Computed values

Formula	System	Method	Remark	Effective coordination number (ECN) of vanadium	Largest deviation of V from its ideal lattice site [Å]	Average Sc bond length [Å]	min. Sc bond length [Å]	Effective coordination number (ECN) of scandium	Largest deviation of Sc from its ideal lattice site [Å]
rutile TiO2 with 1 Sc for Ti and 1 V for Ti in 8 formula units	lowest arrangement found, stress-free, space group P1	r²SCAN+rVV10	not checked against measurements	4.4	0.29	2.072	2.042	6	0.03